Calculated properties

When the C_Sb defect in marcasite-type ruthenium diantimonide [Pnnm] (defect formation energy minimized over growth conditions) is calculated with r2SCAN with HSE06 band edges (remark: further charges may be stable), the formation energy with the Fermi level at midgap is 3.17 eV.
When the V_Cd defect in ordered Cd0.5Zn0.5GeP2 [I-4] (defect formation energy minimized over growth conditions) is calculated with r2SCAN with HSE06 band edges, the formation energy with the Fermi level at midgap is 1.59 eV.
When the La_Sr defect in SrCuSF [P4/nmm] (defect formation energy minimized over growth conditions) is calculated with r2SCAN with HSE06 band edges (remark: further charges may be stable), the formation energy with the Fermi level at midgap is 0.94 eV.
When the O_P defect in Sr2ZnP2 [Ibam] (defect formation energy minimized over growth conditions) is calculated with r2SCAN+rVV10 with HSE06 band edges, the formation energy with the Fermi level at midgap is 1.85 eV.
When the Cl_O defect in PdGeO4 [C2/m] (4i site at (0.11, 0, 0.38), in equilibrium with the host's decomposition products) is calculated with r2SCAN+rVV10 with HSE06 band edges (remark: further charges may be stable), the formation energy with the Fermi level at midgap is 1.88 eV.
We ran r2SCAN with HSE06 band edges on Sb on Ge's site in La3CuGeS7 [P63] (in the growth that favours it most) and found that its formation energy with the Fermi level at midgap is 0.44 eV.
We ran r2SCAN with HSE06 band edges on the H_i defect in calcium metavanadate [C2/m] (defect formation energy minimized over growth conditions) and found that its formation energy with the Fermi level at midgap is -0.30 eV.
We ran r2SCAN with HSE06 band edges on the Mg_Li defect in LiGeBO4 [I-4] (defect formation energy minimized over growth conditions) and found that its formation energy with the Fermi level at midgap is 0.21 eV.
We ran r2SCAN+rVV10 with HSE06 band edges on the As_i defect in K3AlAs2 [P-1] (defect formation energy minimized over growth conditions) (remark: further charges may be stable) and found that its formation energy with the Fermi level at midgap is 0.36 eV.
When the La_Sr defect in SrBiS2F [P4/nmm] (defect formation energy minimized over growth conditions) is calculated with r2SCAN+rVV10 with HSE06 band edges (remark: further charges may be stable; By its imaginary polar vibration the perfect crystal would distort at 0 K, and these numbers are for the undistorted form; Its formation energy is below zero at every Fermi level, so either the crystal takes up this defect in bulk, or a competing phase that would limit it isn't listed), the formation energy with the Fermi level at midgap is -0.95 eV.
When the Ti_Ta defect in ordered LiTa0.5Nb0.5O3 [R3] (defect formation energy minimized over growth conditions) is calculated with r2SCAN with HSE06 band edges (remark: further charges may be stable), the formation energy with the Fermi level at midgap is 0.41 eV.
We ran r2SCAN+rVV10 with HSE06 band edges on the N_Te defect in thallium bismuth telluride [R-3m] (defect formation energy minimized over growth conditions) and found that its formation energy with the Fermi level at midgap is 2.92 eV.
We ran r2SCAN with HSE06 band edges on the Li_Sr defect in ordered Sr0.75Ca0.25O [Cmmm] (Wyckoff 2a (0, 0, 0), at the chemical potential limit that most favors the defect) (remark: further charges may be stable) and found that its formation energy with the Fermi level at midgap is 0.12 eV.
When the Li_Be defect in Hg2BeTe3 [Cmc21] (defect formation energy minimized over growth conditions) is calculated with r2SCAN+rVV10 with HSE06 band edges, the formation energy with the Fermi level at midgap is 0.17 eV.
When the H_i defect in ordered PbZr0.2Ti0.8O3 [Cmm2] (defect formation energy minimized over growth conditions) is calculated with r2SCAN with HSE06 band edges, the formation energy with the Fermi level at midgap is 0.86 eV.
We ran r2SCAN+rVV10 with HSE06 band edges on Ga on Y's site in Ba2YGaTe5 [Cmc21] (in the growth that favours it most) and found that its formation energy with the Fermi level at midgap is 0.85 eV.
We ran r2SCAN with HSE06 band edges on interstitial H in CaSc2O4 [Fd-3m] (in the growth that favours it most) and found that its formation energy with the Fermi level at midgap is 1.21 eV.
When the Ba_K defect in K2Ge(IO3)6 [R-3] (equilibrated with the crystal's decomposition phases) is calculated with r2SCAN with HSE06 band edges (remark: further charges may be stable), the formation energy with the Fermi level at midgap is 0.75 eV.
We ran r2SCAN+rVV10 with HSE06 band edges on the V_Te defect in W3Te2Se4 [P-6m2] (defect formation energy minimized over growth conditions) and found that its formation energy with the Fermi level at midgap is 1.58 eV.
When the F_O defect in praseodymium oxytelluride [I4/mmm] (defect formation energy minimized over growth conditions) is calculated with r2SCAN with HSE06 band edges, the formation energy with the Fermi level at midgap is -0.72 eV.
When the Ga_In defect in ordered AgIn0.5Ga0.5O2 [P-3m1] (equilibrated with the crystal's decomposition phases) is calculated with r2SCAN with HSE06 band edges (remark: Its formation energy is below zero at every Fermi level, so either the crystal takes up this defect in bulk, or a competing phase that would limit it isn't listed), the formation energy with the Fermi level at midgap is -0.41 eV.
When the V_Se defect in palladium(II) selenide [P42/mbc] (Wyckoff position 8g (0.4, 0.9, 0.25), chemical potential limit giving the lowest defect formation energy) is calculated with r2SCAN with HSE06 band edges (remark: further charges may be stable), the formation energy with the Fermi level at midgap is 2.08 eV.
When the Br_Te defect in Nb2SiTe4 [P21/c] (4e (0.12, 0.73, 0.88), under optimal growth conditions for forming this defect) is calculated with r2SCAN+rVV10 with HSE06 band edges, the formation energy with the Fermi level at midgap is 1.16 eV.
We ran r2SCAN with HSE06 band edges on the Ni_Cu defect in Cu2AlBS4 [I-4] (Wyckoff 2c, x = 0, y = 0.5, z = 0.25, in the chemical potential limit that most favors the defect) and found that its formation energy with the Fermi level at midgap is 0.45 eV.
We ran r2SCAN+rVV10 with HSE06 band edges on the V_Rb defect in hexagonal rubidium antimonide (Wyckoff position 4f (1/3, 2/3, 0.58), most favorable growth conditions for the defect) (remark: further charges may be stable) and found that its formation energy with the Fermi level at midgap is 0.65 eV.
When Cu on Zr's site in monoclinic ZrO2 [P21/c] (in the growth that favours it most) is calculated with r2SCAN with HSE06 band edges, the formation energy with the Fermi level at midgap is 1.30 eV.
We ran r2SCAN+rVV10 with HSE06 band edges on the V_Zn defect in AgZnInSe3 [Cm] (defect formation energy minimized over growth conditions) (remark: further charges may be stable) and found that its formation energy with the Fermi level at midgap is 0.81 eV.
We ran r2SCAN with HSE06 band edges on Cs on Cd's site in CsCdP3O9 [Pnma] (in the growth that favours it most) (remark: further charges may be stable) and found that its formation energy with the Fermi level at midgap is 1.38 eV.
When the O_i defect in Zn2OS [I-42d] (defect formation energy minimized over growth conditions) is calculated with r2SCAN with HSE06 band edges, the formation energy with the Fermi level at midgap is 1.93 eV.
When the V_F defect in NaY(PO4)F [C2/m] (defect formation energy minimized over growth conditions) is calculated with r2SCAN with HSE06 band edges (remark: further charges may be stable), the formation energy with the Fermi level at midgap is 0.23 eV.
We ran r2SCAN with HSE06 band edges on Cu vacancy in AgCu2PSe4 [I-42m] (in the growth that favours it most) and found that its formation energy with the Fermi level at midgap is -0.31 eV.
When the I_Se defect in BiRuSe [P21/c] (defect formation energy minimized over growth conditions) is calculated with r2SCAN with HSE06 band edges (remark: further charges may be stable), the formation energy with the Fermi level at midgap is 1.65 eV.